r2SCAN predicts that β′-TiCu4 has a density of states within about 0.4 eV of the Fermi energy of 0.523 states/eV per atom.